Relaxed structures from a DFT study of Mn on W's site at the ⟨100⟩ edge dislocation in W (Im-3m)

They can include metastable forms and reference structures, such as a clean host or a free molecule. Learned potentials proposed many of the starting structures, and made any amorphous part.

The defect in the dipole's cell (MnW587, net moment 1.8 μB), relaxed in PBEsol with the first 382 atoms held:
588
Lattice="33.445 0 0 0.0809 31.2054 2.2307 0 0 8.9226" pbc="T T T"
W 15.821 0.064 2.232
W 12.425 0.322 2.232
W 24.232 1.835 2.231
W 20.968 1.888 2.232
W 27.504 1.912 2.231
W 30.802 2.045 2.232
W 17.658 2.068 2.232
W 0.664 2.185 2.232
W 3.999 2.333 2.232
W 14.274 2.309 2.232
W 7.396 2.539 2.232
W 10.779 2.627 2.232
W 22.636 4.068 2.231
W 25.859 4.076 2.231
W 19.402 4.161 2.232
W 29.096 4.163 2.231
W 16.137 4.323 2.232
W 32.348 4.284 2.231
W 2.171 4.414 2.232
W 12.809 4.541 2.233
W 5.481 4.56 2.232
W 8.957 4.834 2.232
W 21.084 6.326 2.231
W 24.266 6.288 2.231
W 27.449 6.329 2.231
W 17.896 6.437 2.232
W 30.641 6.422 2.231
W 0.392 6.541 2.232
W 14.69 6.59 2.232
W 3.595 6.667 2.232
W 11.393 6.681 2.233
W 6.807 6.814 2.232
W 22.718 8.534 2.231
W 25.854 8.534 2.232
W 19.59 8.608 2.232
W 28.993 8.598 2.231
W 16.487 8.743 2.232
W 32.126 8.707 2.232
W 1.792 8.837 2.232
W 13.454 8.913 2.232
W 4.85 8.987 2.232
W 7.802 9.185 2.233
W 10.563 9.183 2.232
W 21.205 10.814 2.231
W 24.3 10.77 2.231
W 27.401 10.803 2.231
W 18.135 10.932 2.232
W 30.495 10.9 2.231
W 0.12 11.032 2.232
W 15.109 11.109 2.232
W 3.159 11.185 2.232
W 12.132 11.34 2.232
W 6.156 11.366 2.233
W 9.147 11.52 2.232
W 22.769 13.034 2.231
W 25.846 13.027 2.231
W 19.71 13.134 2.232
W 28.918 13.105 2.231
W 31.969 13.237 2.232
W 16.683 13.304 2.232
W 13.679 13.516 2.232
W 21.245 15.331 2.231
W 24.306 15.262 2.231
W 27.367 15.314 2.231
W 30.408 15.446 2.232
W 18.22 15.505 2.232
W 15.21 15.702 2.232
W 22.773 17.513 2.232
W 25.827 17.508 2.231
W 28.854 17.647 2.232
W 19.751 17.691 2.232
W 16.747 17.902 2.232
W 24.283 19.686 2.232
W 27.274 19.84 2.231
W 21.297 19.866 2.232
W 18.321 20.097 2.232
W 22.867 22.024 2.232
W 25.628 22.022 2.231
W 19.975 22.294 2.232
W 16.943 22.464 2.232
W 26.622 24.393 2.232
W 22.036 24.525 2.231
W 18.74 24.617 2.232
W 24.471 26.372 2.232
W 27.949 26.646 2.232
W 20.621 26.665 2.232
W 17.293 26.883 2.232
W 22.651 28.58 2.232
W 26.033 28.667 2.232
W 19.156 28.898 2.232
W 29.43 28.874 2.232
W 15.771 29.138 2.232
W 24.314 30.817 2.231
W 21.004 30.885 2.232
W 27.634 30.936 2.232
W 17.608 31.142 2.232
W 30.98 31.095 2.232
W 14.101 0.205 4.463
W 22.601 1.844 4.462
W 25.863 1.861 4.462
W 19.317 1.969 4.462
W 29.15 1.976 4.462
W 32.454 2.115 4.462
W 15.971 2.182 4.463
W 2.324 2.257 4.463
W 5.684 2.424 4.463
W 12.457 2.529 4.462
W 9.075 2.605 4.463
W 21.022 4.102 4.462
W 24.245 4.059 4.462
W 27.475 4.113 4.462
W 17.77 4.238 4.462
W 30.719 4.221 4.462
W 0.532 4.348 4.462
W 14.488 4.428 4.463
W 3.808 4.481 4.462
W 7.179 4.674 4.463
W 10.594 4.912 4.462
W 22.674 6.297 4.462
W 25.855 6.3 4.462
W 19.489 6.374 4.462
W 29.042 6.37 4.462
W 16.29 6.512 4.463
W 32.237 6.48 4.462
W 1.988 6.603 4.462
W 5.187 6.731 4.463
W 13.061 6.655 4.463
W 8.479 6.904 4.462
W 24.284 8.525 4.462
W 21.151 8.563 4.462
W 27.423 8.559 4.462
W 30.56 8.65 4.462
W 18.032 8.67 4.462
W 0.24 8.77 4.463
W 14.951 8.826 4.463
W 3.329 8.908 4.463
W 11.968 9.009 4.462
W 6.335 9.067 4.464
W 9.197 9.36 4.463
W 22.75 10.782 4.462
W 25.85 10.777 4.462
W 28.95 10.845 4.462
W 19.666 10.865 4.462
W 16.614 11.014 4.463
W 32.033 10.962 4.462
W 1.644 11.107 4.463
W 13.614 11.212 4.463
W 4.661 11.273 4.463
W 7.637 11.475 4.463
W 10.658 11.481 4.463
W 24.307 13.019 4.462
W 21.236 13.073 4.462
W 27.384 13.057 4.462
W 18.192 13.211 4.462
W 30.446 13.166 4.462
W 0.043 13.313 4.463
W 15.179 13.408 4.463
W 12.176 13.619 4.463
W 22.773 15.28 4.462
W 25.84 15.273 4.462
W 19.729 15.409 4.462
W 28.889 15.375 4.462
W 16.715 15.603 4.463
W 24.299 17.484 4.462
W 21.254 17.587 4.462
W 27.344 17.567 4.462
W 18.251 17.799 4.463
W 22.772 19.725 4.462
W 25.793 19.731 4.462
W 28.769 19.934 4.463
W 19.815 19.994 4.463
W 16.815 20.193 4.462
W 24.233 21.846 4.462
W 27.095 22.14 4.462
W 21.462 22.197 4.463
W 18.479 22.38 4.463
W 24.951 24.303 4.463
W 28.242 24.476 4.462
W 20.368 24.551 4.462
W 17.139 24.695 4.463
W 22.834 26.295 4.463
W 26.25 26.533 4.463
W 18.942 26.778 4.462
W 24.354 28.601 4.462
W 20.972 28.678 4.463
W 27.746 28.783 4.462
W 17.459 29.025 4.463
W 22.663 30.819 4.462
W 25.969 30.86 4.463
W 19.329 31.001 4.462
W 29.31 31.017 4.463
W 15.821 0.064 6.694
W 12.425 0.322 6.694
W 24.232 1.835 6.693
W 20.968 1.888 6.693
W 27.504 1.912 6.693
W 30.802 2.045 6.693
W 17.658 2.068 6.693
W 0.664 2.185 6.693
W 3.999 2.333 6.693
W 14.274 2.309 6.694
W 7.396 2.539 6.694
W 10.779 2.627 6.694
W 22.636 4.068 6.693
W 25.859 4.076 6.693
W 19.402 4.161 6.693
W 29.096 4.163 6.693
W 16.137 4.323 6.693
W 32.348 4.284 6.693
W 2.171 4.414 6.693
W 12.809 4.541 6.694
W 5.481 4.56 6.694
W 8.957 4.834 6.694
W 21.084 6.326 6.693
W 24.266 6.288 6.693
W 27.449 6.329 6.693
W 17.896 6.437 6.693
W 30.641 6.422 6.693
W 0.392 6.541 6.693
W 14.69 6.59 6.693
W 3.595 6.667 6.693
W 11.393 6.681 6.694
W 6.807 6.814 6.693
W 22.718 8.534 6.693
W 25.854 8.534 6.693
W 19.59 8.608 6.693
W 28.993 8.598 6.693
W 16.487 8.743 6.693
W 32.126 8.707 6.693
W 1.792 8.837 6.693
W 13.454 8.913 6.693
W 4.85 8.987 6.694
W 7.802 9.185 6.694
W 10.563 9.183 6.694
W 21.205 10.814 6.693
W 24.3 10.77 6.692
W 27.401 10.803 6.693
W 18.135 10.932 6.693
W 30.495 10.9 6.693
W 0.12 11.032 6.693
W 15.109 11.109 6.693
W 3.159 11.185 6.693
W 12.132 11.34 6.693
W 6.156 11.366 6.694
W 9.147 11.52 6.694
W 22.769 13.034 6.693
W 25.846 13.027 6.693
W 19.71 13.134 6.693
W 28.918 13.105 6.693
W 31.969 13.237 6.693
W 16.683 13.304 6.693
W 13.679 13.516 6.694
W 21.245 15.331 6.693
W 24.306 15.262 6.693
W 27.367 15.314 6.692
W 30.408 15.446 6.693
W 18.22 15.505 6.693
W 15.21 15.702 6.693
W 22.773 17.513 6.693
W 25.827 17.508 6.693
W 28.854 17.647 6.693
W 19.751 17.691 6.693
W 16.747 17.902 6.693
W 24.283 19.686 6.693
W 27.274 19.84 6.693
W 21.297 19.866 6.693
W 18.321 20.097 6.693
W 22.867 22.024 6.693
W 25.628 22.022 6.692
W 19.975 22.294 6.693
W 16.943 22.464 6.693
W 26.622 24.393 6.693
W 22.036 24.525 6.692
W 18.74 24.617 6.693
W 24.471 26.372 6.693
W 27.949 26.646 6.693
W 20.621 26.665 6.693
W 17.293 26.883 6.693
W 22.651 28.58 6.693
W 26.033 28.667 6.693
W 19.156 28.898 6.693
W 29.43 28.874 6.694
W 15.771 29.138 6.694
W 24.314 30.817 6.693
W 21.004 30.885 6.693
W 27.634 30.936 6.693
W 17.608 31.142 6.693
W 30.98 31.095 6.693
W 14.101 0.205 8.925
W 22.601 1.844 8.924
W 25.863 1.861 8.924
W 19.317 1.969 8.924
W 29.15 1.976 8.924
W 32.454 2.115 8.924
W 15.971 2.182 8.924
W 2.324 2.257 8.924
W 5.684 2.424 8.925
W 12.457 2.529 8.924
W 9.075 2.605 8.925
W 21.022 4.102 8.924
W 24.245 4.059 8.924
W 27.475 4.113 8.924
W 17.77 4.238 8.924
W 30.719 4.221 8.924
W 0.532 4.348 8.924
W 14.488 4.428 8.925
W 3.808 4.481 8.924
W 7.179 4.674 8.924
W 10.594 4.912 8.924
W 22.674 6.297 8.924
W 25.855 6.3 8.924
W 19.489 6.374 8.924
W 29.042 6.37 8.923
W 16.29 6.512 8.924
W 32.237 6.48 8.924
W 1.988 6.603 8.924
W 5.187 6.731 8.925
W 13.061 6.655 8.925
W 8.479 6.904 8.924
W 24.284 8.525 8.924
W 21.151 8.563 8.924
W 27.423 8.559 8.924
W 30.56 8.65 8.924
W 18.032 8.67 8.924
W 0.24 8.77 8.924
W 14.951 8.826 8.924
W 3.329 8.908 8.924
W 11.968 9.009 8.924
W 6.335 9.067 8.925
W 9.196 9.36 8.925
W 22.75 10.782 8.924
W 25.85 10.777 8.924
W 28.95 10.845 8.924
W 19.666 10.865 8.924
W 16.614 11.014 8.925
W 32.033 10.962 8.924
W 1.644 11.107 8.925
W 13.614 11.212 8.924
W 4.661 11.273 8.925
W 7.637 11.475 8.925
W 10.658 11.481 8.925
W 24.307 13.019 8.924
W 21.236 13.073 8.924
W 27.384 13.057 8.924
W 18.192 13.211 8.924
W 30.446 13.166 8.924
W 0.043 13.313 8.925
W 15.179 13.408 8.924
W 12.176 13.619 8.925
W 22.773 15.28 8.924
W 25.84 15.273 8.924
W 19.729 15.409 8.924
W 28.889 15.375 8.924
W 16.715 15.603 8.924
W 24.299 17.484 8.923
W 21.254 17.587 8.923
W 27.344 17.567 8.923
W 18.251 17.799 8.923
W 22.772 19.725 8.923
W 25.793 19.731 8.923
W 28.769 19.934 8.923
W 19.815 19.994 8.923
W 16.815 20.193 8.923
W 24.233 21.846 8.923
W 27.095 22.14 8.923
W 21.462 22.197 8.924
W 18.479 22.38 8.923
W 24.951 24.303 8.924
W 28.242 24.476 8.923
W 20.368 24.551 8.923
W 17.139 24.695 8.923
W 22.834 26.295 8.924
W 26.25 26.533 8.923
W 18.942 26.778 8.923
W 24.354 28.601 8.923
W 20.972 28.678 8.924
W 27.746 28.783 8.923
W 17.459 29.025 8.923
W 22.663 30.819 8.923
W 25.969 30.86 8.923
W 19.329 31.001 8.923
W 29.31 31.017 8.923
W 2.45 0.111 2.232
W 5.795 0.268 2.232
W 9.115 0.388 2.233
W 1.558 13.393 2.232
W 4.576 13.561 2.233
W 7.603 13.7 2.233
W 10.656 13.695 2.233
W 33.438 15.604 2.232
W 3.023 15.762 2.232
W 6.063 15.896 2.233
W 9.123 15.947 2.233
W 12.183 15.877 2.232
W 31.874 17.816 2.232
W 1.463 17.973 2.232
W 4.514 18.106 2.233
W 13.718 18.074 2.232
W 7.582 18.184 2.233
W 10.657 18.176 2.233
W 30.272 20.022 2.232
W 33.314 20.176 2.232
W 2.942 20.311 2.235
W 15.293 20.276 2.232
W 6.028 20.42 2.245
W 9.122 20.442 2.236
W 12.221 20.394 2.233
W 28.58 22.219 2.232
W 31.641 22.37 2.232
W 1.31 22.499 2.233
W 4.449 22.609 2.245
W 13.836 22.599 2.232
W 7.562 22.673 2.245
W 10.705 22.673 2.233
W 29.836 24.54 2.232
W 33.042 24.665 2.232
W 2.797 24.779 2.235
W 15.532 24.769 2.232
W 5.981 24.859 2.248
W 9.156 24.914 2.235
W 12.342 24.879 2.233
W 31.261 26.792 2.232
W 1.086 26.919 2.233
W 4.336 27.039 2.233
W 14.025 27.045 2.232
W 7.569 27.126 2.233
W 10.79 27.135 2.232
W 32.767 29.021 2.232
W 2.63 29.159 2.232
W 5.925 29.291 2.232
W 12.46 29.318 2.232
W 9.196 29.369 2.233
W 0.784 0.035 4.463
W 4.12 0.188 4.462
W 7.46 0.344 4.463
W 10.765 0.386 4.463
W 3.068 13.476 4.463
W 6.086 13.641 4.463
W 9.13 13.724 4.463
W 31.924 15.525 4.463
W 1.508 15.686 4.463
W 4.541 15.835 4.463
W 13.699 15.799 4.463
W 7.589 15.938 4.463
W 10.655 15.93 4.463
W 30.363 17.733 4.463
W 33.389 17.896 4.462
W 2.986 18.043 4.463
W 15.237 17.996 4.462
W 12.192 18.136 4.463
W 6.046 18.159 4.463
W 9.119 18.192 4.463
W 31.788 20.102 4.462
W 1.403 20.247 4.463
W 13.761 20.343 4.463
W 4.491 20.379 4.463
W 7.566 20.448 4.463
W 10.673 20.427 4.463
W 30.103 22.299 4.462
W 33.199 22.437 4.463
W 15.396 22.537 4.463
W 2.897 22.557 4.463
Mn 6.011 22.648 4.463
W 12.269 22.644 4.463
W 9.119 22.68 4.463
W 31.444 24.602 4.463
W 1.2 24.723 4.463
W 4.402 24.819 4.464
W 13.937 24.832 4.462
W 7.562 24.89 4.463
W 10.749 24.907 4.463
W 29.622 26.726 4.463
W 32.901 26.857 4.463
W 2.715 26.98 4.463
W 15.659 26.968 4.463
W 5.955 27.084 4.463
W 9.182 27.144 4.463
W 12.405 27.103 4.463
W 31.107 28.949 4.462
W 0.979 29.088 4.463
W 4.281 29.227 4.463
W 14.111 29.237 4.463
W 7.564 29.341 4.463
W 10.826 29.361 4.463
W 32.648 31.169 4.462
W 2.451 0.11 6.693
W 5.795 0.268 6.694
W 9.114 0.388 6.694
W 1.558 13.393 6.694
W 4.576 13.561 6.693
W 7.603 13.7 6.694
W 10.656 13.695 6.694
W 33.438 15.604 6.693
W 3.023 15.762 6.694
W 6.063 15.896 6.694
W 9.123 15.947 6.694
W 12.183 15.876 6.693
W 31.874 17.816 6.693
W 1.463 17.973 6.693
W 4.514 18.106 6.693
W 13.718 18.074 6.693
W 7.582 18.184 6.693
W 10.657 18.176 6.694
W 30.272 20.022 6.693
W 33.314 20.176 6.693
W 2.942 20.311 6.691
W 15.293 20.276 6.693
W 6.029 20.42 6.681
W 9.122 20.442 6.69
W 12.221 20.394 6.693
W 28.58 22.22 6.693
W 31.641 22.37 6.694
W 1.31 22.499 6.693
W 4.45 22.609 6.681
W 13.836 22.599 6.694
W 7.563 22.673 6.681
W 10.705 22.673 6.693
W 29.836 24.54 6.693
W 33.042 24.665 6.693
W 2.797 24.779 6.691
W 15.532 24.769 6.693
W 5.981 24.859 6.678
W 9.156 24.914 6.691
W 12.341 24.879 6.694
W 31.26 26.792 6.693
W 1.086 26.919 6.694
W 4.337 27.039 6.693
W 14.025 27.045 6.693
W 7.568 27.126 6.693
W 10.79 27.135 6.694
W 32.767 29.021 6.693
W 2.63 29.159 6.693
W 5.925 29.291 6.694
W 12.46 29.318 6.693
W 9.196 29.369 6.694
W 0.784 0.035 8.924
W 4.12 0.188 8.924
W 7.46 0.344 8.924
W 10.765 0.386 8.925
W 3.068 13.476 8.924
W 6.086 13.641 8.925
W 9.13 13.724 8.925
W 31.923 15.524 8.924
W 1.508 15.685 8.924
W 4.541 15.834 8.924
W 13.699 15.798 8.924
W 7.589 15.937 8.924
W 10.655 15.929 8.924
W 30.363 17.733 8.924
W 33.389 17.896 8.924
W 2.986 18.043 8.924
W 15.237 17.996 8.924
W 12.192 18.135 8.924
W 6.046 18.159 8.925
W 9.121 18.191 8.924
W 31.788 20.101 8.924
W 1.401 20.246 8.924
W 13.761 20.343 8.924
W 4.483 20.365 8.924
W 7.576 20.433 8.924
W 10.674 20.427 8.924
W 30.103 22.299 8.924
W 33.194 22.437 8.924
W 15.396 22.537 8.924
W 2.875 22.557 8.924
W 6.006 22.647 8.925
W 12.275 22.644 8.924
W 9.14 22.681 8.924
W 31.444 24.603 8.924
W 1.199 24.724 8.924
W 4.39 24.833 8.925
W 13.937 24.833 8.924
W 7.57 24.902 8.925
W 10.75 24.907 8.924
W 29.622 26.726 8.924
W 32.901 26.857 8.924
W 2.714 26.982 8.924
W 15.659 26.969 8.924
W 5.955 27.083 8.924
W 9.182 27.144 8.924
W 12.405 27.103 8.924
W 31.106 28.95 8.924
W 0.977 29.089 8.924
W 4.281 29.228 8.924
W 14.111 29.237 8.924
W 7.565 29.343 8.924
W 10.827 29.361 8.924
W 32.648 31.17 8.924

The defect in the perfect supercell (MnW251, net moment 1.9 μB), relaxed in PBEsol with the first 46 atoms held:
252
Lattice="22.0824 0 0 11.0412 20.0759 0 0 0 8.9226" pbc="T T T"
W 11.041 2.231 0
W 11.041 6.692 0
W 6.309 8.923 0
W 9.464 8.923 0
W 12.619 8.923 0
W 15.773 8.923 0
W 20.505 11.153 0
W 23.66 11.153 0
W 22.082 13.384 0
W 22.082 17.845 0
W 11.041 0 2.231
W 11.041 4.461 2.231
W 9.464 6.692 2.231
W 12.619 6.692 2.231
W 7.887 8.923 2.231
W 11.041 8.923 2.231
W 14.196 8.923 2.231
W 18.928 11.153 2.231
W 22.082 11.153 2.231
W 25.237 11.153 2.231
W 20.505 13.384 2.231
W 23.66 13.384 2.231
W 22.082 15.615 2.231
W 11.041 2.231 4.461
W 11.041 6.692 4.461
W 6.309 8.923 4.461
W 9.464 8.923 4.461
W 12.619 8.923 4.461
W 15.773 8.923 4.461
W 20.505 11.153 4.461
W 23.66 11.153 4.461
W 22.082 13.384 4.461
W 22.082 17.845 4.461
W 11.041 0 6.692
W 11.041 4.461 6.692
W 9.464 6.692 6.692
W 12.619 6.692 6.692
W 7.887 8.923 6.692
W 11.041 8.923 6.692
W 14.196 8.923 6.692
W 18.928 11.153 6.692
W 22.082 11.153 6.692
W 25.237 11.153 6.692
W 20.505 13.384 6.692
W 23.66 13.384 6.692
W 22.082 15.615 6.692
W 9.463 0 -0.001
W 12.619 0 0
W 15.781 0 0
W 18.952 0 0
W 1.565 2.215 -0.001
W 4.727 2.228 0
W 7.884 2.229 0
W 14.198 2.229 -0.001
W 3.152 4.457 -0.001
W 6.307 4.46 0
W 9.463 4.461 0
W 12.619 4.461 0
W 15.775 4.46 0
W 18.931 4.457 -0.001
W 22.082 4.452 -0.001
W 4.73 6.689 0
W 7.885 6.691 0
W 14.197 6.691 0
W 17.352 6.689 0
W 20.506 6.687 0
W 23.658 6.688 -0.001
W 18.928 8.922 0
W 22.082 8.921 0
W 25.237 8.922 0
W 7.887 11.155 0
W 11.041 11.155 0
W 14.196 11.155 0
W 17.35 11.154 0
W 26.815 11.154 0
W 9.466 13.389 0
W 12.617 13.389 -0.001
W 15.771 13.387 0
W 18.926 13.385 0
W 25.238 13.385 0
W 28.394 13.388 0
W 14.193 15.62 -0.001
W 17.348 15.617 -0.001
W 20.504 15.615 0
W 23.66 15.615 0
W 26.816 15.617 0
W 29.972 15.62 -0.001
W 15.767 17.849 -0.001
W 18.925 17.847 0
W 25.239 17.847 -0.001
W 12.606 17.864 -0.001
W 1.566 0 2.216
W 4.726 0 2.23
W 7.884 0 2.23
W 14.198 0 2.231
W 17.356 0 2.23
W 20.518 0.001 2.218
W 3.148 2.226 2.227
W 6.306 2.229 2.23
W 9.463 2.23 2.231
W 12.619 2.231 2.231
W 15.776 2.229 2.23
W 18.935 2.226 2.227
W 22.082 2.213 2.215
W 4.729 4.458 2.23
W 7.885 4.461 2.231
W 14.198 4.46 2.23
W 17.354 4.458 2.23
W 20.507 4.456 2.229
W 23.658 4.457 2.229
W 6.309 6.692 2.23
W 15.774 6.691 2.23
W 18.929 6.69 2.23
W 22.082 6.688 2.231
W 25.236 6.69 2.23
W 17.351 8.921 2.231
W 20.505 8.921 2.23
W 23.659 8.921 2.23
W 26.814 8.922 2.231
W 6.31 11.155 2.23
W 9.465 11.156 2.23
W 12.618 11.156 2.23
W 15.772 11.155 2.231
W 7.888 13.387 2.23
W 11.041 13.388 2.23
W 14.194 13.387 2.23
W 17.349 13.385 2.23
W 26.815 13.385 2.231
W 9.466 15.62 2.229
W 12.616 15.621 2.229
W 15.77 15.619 2.23
W 18.926 15.616 2.23
W 25.239 15.616 2.23
W 28.395 15.619 2.23
W 17.347 17.847 2.229
W 20.504 17.846 2.23
W 23.66 17.846 2.231
W 26.817 17.847 2.23
W 11.041 17.864 2.215
W 14.189 17.851 2.227
W 29.976 17.851 2.227
W 0 0.001 4.46
W 3.149 0 4.46
W 6.306 0 4.46
W 9.463 0 4.461
W 12.619 0 4.461
W 15.776 0 4.462
W 18.933 0 4.46
W 1.575 2.228 4.46
W 4.727 2.229 4.46
W 7.884 2.23 4.461
W 14.198 2.23 4.461
W 17.356 2.228 4.461
W 20.508 2.227 4.461
W 3.152 4.458 4.461
W 6.307 4.46 4.461
W 9.463 4.461 4.461
W 12.619 4.461 4.462
W 15.775 4.46 4.461
W 18.93 4.458 4.461
W 22.082 4.452 4.461
W 4.731 6.69 4.461
W 7.886 6.692 4.461
W 14.197 6.691 4.461
W 17.352 6.69 4.461
W 20.506 6.689 4.461
W 23.659 6.689 4.461
W 18.928 8.921 4.461
W 22.082 8.921 4.461
W 25.237 8.921 4.461
W 7.887 11.155 4.461
W 11.041 11.155 4.461
W 14.195 11.155 4.461
W 17.35 11.154 4.461
W 26.815 11.154 4.462
W 9.465 13.388 4.461
W 12.618 13.388 4.461
W 15.772 13.387 4.461
W 18.927 13.385 4.461
W 25.238 13.385 4.461
W 28.393 13.387 4.461
W 11.041 15.624 4.46
W 14.194 15.618 4.46
W 17.348 15.616 4.461
W 20.504 15.615 4.461
W 23.66 15.615 4.462
W 26.816 15.617 4.461
W 29.971 15.618 4.461
W 12.615 17.849 4.46
W 15.768 17.848 4.46
W 18.925 17.846 4.461
W 25.239 17.846 4.461
W 28.397 17.848 4.461
W 31.549 17.849 4.46
W 1.565 0 6.703
W 4.726 0.001 6.691
W 7.884 0 6.691
W 14.198 0 6.692
W 17.356 0 6.691
W 20.517 0.001 6.704
W 3.147 2.226 6.694
W 6.306 2.23 6.692
W 9.463 2.231 6.692
W 12.619 2.23 6.692
W 15.776 2.23 6.692
W 18.934 2.226 6.694
W 22.083 2.213 6.706
W 4.729 4.458 6.692
W 7.885 4.46 6.692
W 14.197 4.46 6.692
W 17.354 4.458 6.692
W 20.507 4.455 6.692
W 23.658 4.457 6.692
W 6.309 6.691 6.692
W 15.774 6.691 6.692
W 18.929 6.69 6.692
W 22.082 6.689 6.691
W 25.236 6.69 6.692
W 17.351 8.921 6.692
W 20.505 8.921 6.692
W 23.659 8.921 6.692
W 26.814 8.921 6.692
W 6.31 11.155 6.692
W 9.464 11.156 6.692
W 12.618 11.156 6.692
W 15.772 11.155 6.692
W 7.888 13.387 6.692
W 11.041 13.388 6.691
W 14.195 13.387 6.692
W 17.349 13.385 6.692
W 26.815 13.385 6.692
W 9.466 15.62 6.692
W 12.617 15.621 6.692
W 15.77 15.619 6.692
W 18.926 15.616 6.692
W 25.238 15.616 6.692
W 28.395 15.619 6.692
W 17.347 17.847 6.691
W 20.504 17.846 6.692
W 23.66 17.846 6.692
W 26.817 17.847 6.692
W 11.041 17.864 6.705
W 14.188 17.851 6.693
W 29.976 17.851 6.694
Mn 0.001 0.001 8.922
W 3.13 0.001 8.921
W 6.301 0 8.922
W 17.356 2.228 8.922
W 20.518 2.213 8.921
W 11.041 15.625 8.922
W 28.397 17.849 8.922
W 31.559 17.862 8.921
